First-principles data

[HISS] V_O + H near the interface of a-HfO2 on a-InGaZnO4, distance from interface 1 into the amorphous HfO2: 5.7 Å (remark: one site in one model; a metastable level in HSE06; the same calculation in HSE06 missed its lab check): transition level above valence band of amorphous InGaZnO4 (+2/+1) = 1.71 eV
[hybrid DFT (HSE06)] an O vacancy near the interface of amorphous Al2O3 on amorphous InGaZnO4, 5.1 Å into the amorphous Al2O3 from interface 2, at a site bonded to 3 Al (remark: one site in one model; one charge is only metastable; this method missed its lab check): transition level above valence band of amorphous InGaZnO4 (+1/0) = 3.10 eV, transition level below conduction band of amorphous InGaZnO4 (+1/0) = -0.48 eV, transition level above valence band of amorphous Al2O3 (+1/0) = 2.79 eV, transition level below conduction band of amorphous Al2O3 (+1/0) = 2.65 eV